First-principles data

According to transition-state theory on r2SCAN+rVV10, MoCl5 adsorbed on α-cristobalite SiO2(101) with a surface Si-H density of 4.9 nm⁻² (surface cell area 1.63 nm²) (remark: not checked against measurements) has a log10 of the rate coefficient for molecular desorption in s⁻¹ at 150 °C of 12.6.
At the LAK + Boltzmann transport with a constant relaxation time level, TiRuGe (Ima2) (r²SCAN geometry, c < a < b setting) (remark: the same calculation in r2SCAN missed its lab check on Hall coefficients for a constant mean free path; so anisotropic that a polycrystal's value can lie far from the mean) shows a low-field ordinary Hall constant at 295 K for a field applied along the a direction (positive if hole-like) of -11.1 ×10⁻¹⁰ m³/C, an ordinary RH at 295 K (H ∥ b, low-field limit, negative if electron-like) of 9.93 ×10⁻¹⁰ m³/C, an initial slope dρ_H/dB of the ordinary Hall resistivity at 295 K for B ∥ c (negative if electron-like) of -5.56 ×10⁻¹⁰ m³/C and a low-field ordinary Hall constant at 295 K, averaged over field directions (positive if hole-like) of -2.26 ×10⁻¹⁰ m³/C.
According to ωB97X-D3(BJ), gaseous InMe2(nPr)⁻ (doublet, anion of: dimethyl(propyl)indium) has a smallest indium–carbon internuclear separation (central atom to ligand) of 2.231 angstrom, a largest In–C separation between centre and ligand of 2.238 angstrom, a smallest C–In–C bond angle of 107 ° and a largest ∠C–In–C of 111 °.
At the r2SCAN+rVV10 level, Al0.67Sc0.33N (wurtzite), Ga content 8.33% of cation sites ((0001) layer biaxially strained by -3%, one quasi-random Al28Sc16Ga4N48 structure, one polar domain) (remark: not checked against measurements) shows a piezoelectric tensor component e33 of 1.42 C/m², a piezoelectric tensor component e31 of -0.77 C/m², a piezoelectric tensor component e15 of -0.49 C/m² and an e31,f of -1.44 C/m².
At the DD-PBE0 level, N_O in low-density a-InGaZnO4 (5.53 g/cm³) (O site, pre-defect bonds 1.81/1.90 Å to Ga and 2.14 Å to In, EF = EC, vs. ½N2 and ½O2) (remark: a learned potential made the glass; not checked against measurements, and a related check on crystals missed; one site in one model) shows a defect formation energy E^f[X^q] for q = +1 of 6.51 eV and a defect formation energy E^f[X^q] for q = -1 of 3.64 eV.
According to r2SCAN+rVV10, single Au atom on unsupported 1H-phase MoS2 monolayer with a pore left by removing one Mo and its full shell of six S (remark: not checked against measurements; the empty opening is metastable; the atom falls into the opening, which then holds it; leaving the opening costs more) has a through-sheet diffusion barrier from where the atom lands of 0.00 eV.
According to HSE06 on r2SCAN geometries, an added Na atom in organosilicate glass (SiCOH), methyl-to-silicon ratio 2:3 (net charge +1, Fermi energy at midgap, cell average over ground-state sites) (remark: not checked against measurements; the glass is a bond-switching model) has an E_sol vs. isolated Na atom of -2.54 eV.
At the DFT-r2SCAN level, Fd-3m Ge_(1−x)As_x with x = 1.56% (6.8×10²⁰ substitutional As atoms per cm³) (periodically doped with neutral impurities, r2SCAN cell parameters from before doping, excluding SOC, CB edge read at the L point) (remark: not checked against measurements) shows a conduction band energy at the Γ point with respect to the CBM in the pristine host of -0.062 eV, a doping-induced shift of the Γ valley relative to the conduction band edge of -0.023 eV, an Ec(0.81 ΓX) − E_CBM in the undoped host of 0.346 eV and a change with doping in the height above the conduction band edge of the valley lying 0.81 of the way from Γ to X of 0.004 eV.
According to r2SCAN+rVV10, pyrrole adsorbed on bare RuAl(110) (molecularly adsorbed at 1.00 per nm²) has a Bader charge on the adsorbate (net, positive for electron loss) of -0.69 e and a change in surface work function due to the adsorbate of -1.00 eV.
According to HSE06 on r2SCAN geometries, an O atom (bonded to 1 Ga and 2 Zn; 3.88 Å from the defect) at an O vacancy holding two H (charge +2; as one H on metal and a hydroxyl; the missing O was bonded to 2 Ga and 1 Zn; nearest metals Ga at 1.7 Å, Ga at 2.1 Å, Zn at 2.2 Å, Zn at 3.3 Å and Zn at 3.5 Å) in Ga-Zn-O in the amorphous phase (Ga:Zn at. ratio 1:1) (remark: such values missed their lab check; a learned potential made the glass; the sign means little, as η is near 1) has an oxygen-17 quadrupolar coupling C_Q of 4.11 MHz.
According to PBEsol on r2SCAN geometries, solute Na atoms in ZrN (Fm-3m) (element-rich limits at μi = μi(pure element) or where a vacancy formation energy reaches zero, other compounds neglected) (remark: the same calculation in r2SCAN missed its lab check) has an equilibrium activation energy Q for diffusion via Zr vacancies in the Zr-rich limit, measured from its lowest-energy site of 6.95 eV and an equilibrium Ea for Zr-vacancy-assisted diffusion from the ground-state site, N-rich of 3.98 eV.
At the ωB97M-V//ωB97X-D3(BJ) level, gaseous GeF2(OH)2 (name: difluorodihydroxygermane) shows a change in cation energy upon geometry optimization from the neutral structure of -1.00 eV.
According to B2GP-PLYP-D3(BJ)//ωB97X-D3(BJ), the gas-phase ion-pair formation e⁻ + Ni(CO)3(py) → Ni(CO)2(py)⁻ + CO⁺ + e⁻ (py: pyridine) (remark: not checked against measurements) has a 0 K thermochemical threshold energy of 14.98 eV.
According to PBE0-D3(BJ)//ωB97X-D3(BJ), the gas-phase dissociation CF3CH=CF2 → CF3CCF2 + H (parent molecule: 1,1,3,3,3-pentafluoropropene) (remark: not checked against measurements) has a 0 K bond dissociation energy of 4.90 eV.
At the PBE0-D3(BJ) level, the gas-phase reaction V(OiPr)4 + H2O → V(OH)(OiPr)3 + iPrOH shows a magnitude of the imaginary vibrational frequency at the first-order saddle point of 836 1/cm, a breaking O-H bond length in the transition state of 1.273 angstrom, a breaking V-O bond length in the transition state of 2.014 angstrom, a TS O-H bond distance (bond being made) of 1.141 angstrom and a TS V-O bond distance (bond being made) of 2.037 angstrom.
At the B2GP-PLYP-D3(BJ)//ωB97X-D3(BJ) level, the gas-phase dissociative electron attachment e⁻ + EtCp → C7H8 (SMILES CCC1=CC=C[C]1) + H⁻ (parent molecule: ethylcyclopentadienyl radical) (remark: not checked against measurements) shows a 0 K thermochemical threshold energy of 4.31 eV.